Simulation summary

K2BaFeO4 [#82]; r²SCAN+U; formation enthalpy: -1.90 eV atom⁻¹